PET-MAD-S 1.6+D3(BJ) (machine-learned potential) run on PtS2, two-dimensional (2D) nanosheet, parallel-stacked bilayer, S on top of S finished: binding energy of the two layers = 0.224 J/m²
DFT (LDA) run on GeSe, two-dimensional (2D) nanosheet, bilayer, 0° twist, Ge atop Se finished: binding energy of the two layers = 0.087 J/m²
rev-vdW-DF2 run on MoSe2, sheet, two layers, turned 180°, Se over Se finished: binding energy of the two layers = 0.235 J/m²
PBE+D3(BJ) run on InTe, two-dimensional (2D) nanosheet, 2L, θ = 0°, Te-over-hollow registry finished: binding energy of the two layers = 0.303 J/m²